CuZn₂F₈ (copper zinc fluoride) (No. 12), evaluated at temperature T = 300 K by r2SCAN (remark: metallic, and in good metals electrons carry most of the heat; the lattice part leaves out scattering by electrons, so may be too high) => lattice thermal conductivity 2.6 W/(m K), isotopically pure lattice thermal conductivity 2.6 W/(m K), lattice thermal conductivity in 100 nm grains 2.1 W/(m K), lattice thermal diffusivity 0.84 mm²/s, isochoric heat capacity 3.15 MJ/(m³ K), heat capacity weighted anharmonic linewidth percent of frequency 6.4
Cs₃Ac₃ThSe₈ (cesium actinium thorium selenide) (No. 166), evaluated at temperature T = 600 K by r2SCAN+rVV10 => lattice thermal conductivity (a) 0.75 W/(m K), lattice thermal conductivity (b) 0.75 W/(m K), lattice thermal conductivity (c) 0.45 W/(m K)
AsCu₂P₃Si₂ (No. 5), evaluated at temperature T = 600 K by r2SCAN (remark: metallic, and in good metals electrons carry most of the heat; the lattice part leaves out scattering by electrons, so may be too high) => lattice thermal conductivity 4.9 W/(m K), isotopically pure lattice thermal conductivity 4.9 W/(m K), lattice thermal conductivity in 100 nm grains 3.1 W/(m K), lattice thermal diffusivity 2.3 mm²/s, isochoric heat capacity 2.18 MJ/(m³ K), heat capacity weighted anharmonic linewidth percent of frequency 2.5
Bi₄Se₃Te₃ (No. 8), evaluated at temperature T = 300 K by r2SCAN+rVV10 => lattice thermal conductivity 1.6 W/(m K), isotopically pure lattice thermal conductivity 1.6 W/(m K), lattice thermal conductivity in 100 nm grains 1.0 W/(m K), lattice thermal diffusivity 1.2 mm²/s, isochoric heat capacity 1.27 MJ/(m³ K), heat capacity weighted anharmonic linewidth percent of frequency 3.6
CuIrS₄Si (No. 74), evaluated at temperature T = 300 K by r2SCAN => lattice thermal conductivity (a) 16 W/(m K), lattice thermal conductivity (b) 19 W/(m K), lattice thermal conductivity (c) 17 W/(m K)
Zn₃Ga₂Se₆ (zinc gallium selenide) (No. 146), evaluated at temperature T = 600 K by r2SCAN => lattice thermal conductivity 2.9 W/(m K), isotopically pure lattice thermal conductivity 2.9 W/(m K), lattice thermal conductivity in 100 nm grains 1.7 W/(m K), lattice thermal diffusivity 1.7 mm²/s, isochoric heat capacity 1.71 MJ/(m³ K), heat capacity weighted anharmonic linewidth percent of frequency 3.2
gallium phosphite (No. 176), evaluated at temperature T = 600 K by r2SCAN => lattice thermal conductivity (a) 1.0 W/(m K), lattice thermal conductivity (b) 1.0 W/(m K), lattice thermal conductivity (c) 2.8 W/(m K)
Zr3Ge (P42/n), at 600 K by r2SCAN (remark: metallic, and in good metals electrons carry most of the heat; the lattice part leaves out scattering by electrons, so may be too high) => lattice thermal conductivity (a) 2.2 W/(m K), lattice thermal conductivity (b) 2.2 W/(m K), lattice thermal conductivity (c) 2.5 W/(m K)
RbScO₂ (rubidium scandium oxide) (No. 194), evaluated at temperature T = 300 K by r2SCAN => lattice thermal conductivity (a) 9.9 W/(m K), lattice thermal conductivity (b) 9.9 W/(m K), lattice thermal conductivity (c) 7.0 W/(m K)
Ba₂SrSb₂ (barium strontium antimonide) (No. 164), evaluated at temperature T = 300 K by r2SCAN+rVV10 => lattice thermal conductivity 1.1 W/(m K), isotopically pure lattice thermal conductivity 1.1 W/(m K), lattice thermal conductivity in 100 nm grains 0.82 W/(m K), lattice thermal diffusivity 1.1 mm²/s, isochoric heat capacity 0.97 MJ/(m³ K), heat capacity weighted anharmonic linewidth percent of frequency 3.6
BaTb₂PdO₅ (barium terbium palladium oxide) (No. 127), evaluated at temperature T = 300 K by r2SCAN => lattice thermal conductivity (a) 3.0 W/(m K), lattice thermal conductivity (b) 3.0 W/(m K), lattice thermal conductivity (c) 3.9 W/(m K)
melanothallite (Cl₂Cu₂O), evaluated at temperature T = 300 K by r2SCAN => lattice thermal conductivity 4.2 W/(m K), isotopically pure lattice thermal conductivity 4.2 W/(m K), lattice thermal conductivity in 100 nm grains 3.2 W/(m K), lattice thermal diffusivity 2.0 mm²/s, isochoric heat capacity 2.06 MJ/(m³ K), heat capacity weighted anharmonic linewidth percent of frequency 2.0